crystal	symmetry	method	result
Pb2(AsF6)(HF2)F2	No. 2	r2SCAN with spin–orbit coupling	valence-band spin-splitting energy 0.00 meV; linear-in-k valence-band spin-splitting parameter 0.00 eV Å; CB spin splitting 0.00 meV; linear spin-splitting coefficient of the conduction band 0.00 eV Å
C12H14N6O	No. 9	r2SCAN with spin–orbit coupling	valence-band spin-splitting energy 0.00 meV; CB spin splitting 0.00 meV
cesium hexafluorotitanate(IV)	No. 225	r2SCAN with spin–orbit coupling	valence-band spin-splitting energy 0.00 meV; linear-in-k valence-band spin-splitting parameter 0.00 eV Å; CB spin splitting 0.00 meV; linear spin-splitting coefficient of the conduction band 0.00 eV Å
Li2AgLaBr6	No. 146	r2SCAN with spin–orbit coupling	valence-band spin-splitting energy 59 meV; CB spin splitting 14 meV
NaVF6	No. 12	r2SCAN with spin–orbit coupling	valence-band spin-splitting energy 0.00 meV; linear-in-k valence-band spin-splitting parameter 0.00 eV Å; CB spin splitting 0.00 meV; linear spin-splitting coefficient of the conduction band 0.00 eV Å
LiAgHgBr4	Imma	r2SCAN with spin–orbit coupling	valence-band spin-splitting energy 0.00 meV; linear-in-k valence-band spin-splitting parameter 0.00 eV Å; CB spin splitting 0.00 meV; linear spin-splitting coefficient of the conduction band 0.00 eV Å
SnH3SBr3	No. 26	r2SCAN with spin–orbit coupling	valence-band spin-splitting energy 0.00 meV; linear-in-k valence-band spin-splitting parameter 0.20 eV Å; CB spin splitting 38 meV; linear spin-splitting coefficient of the conduction band 0.62 eV Å
Ag2GeTeO6	R3	r2SCAN with spin–orbit coupling	valence-band spin-splitting energy 5 meV; CB spin splitting 0.00 meV
CsSrAsS4	No. 11	r2SCAN with spin–orbit coupling	valence-band spin-splitting energy 0.00 meV; linear-in-k valence-band spin-splitting parameter 0.00 eV Å; CB spin splitting 0.00 meV; linear spin-splitting coefficient of the conduction band 0.00 eV Å
P2TeS8	C2/m	r2SCAN with spin–orbit coupling	valence-band spin-splitting energy 0.00 meV; linear-in-k valence-band spin-splitting parameter 0.00 eV Å; CB spin splitting 0.00 meV; linear spin-splitting coefficient of the conduction band 0.00 eV Å
β-pentalithium aluminate	-	r2SCAN with spin–orbit coupling	valence-band spin-splitting energy 0.00 meV; linear-in-k valence-band spin-splitting parameter 0.00 eV Å; CB spin splitting 0.00 meV; linear spin-splitting coefficient of the conduction band 0.00 eV Å
RaAsH	R3m	r2SCAN with spin–orbit coupling	valence-band spin-splitting energy 0.00 meV; CB spin splitting 11 meV; linear spin-splitting coefficient of the conduction band 0.35 eV Å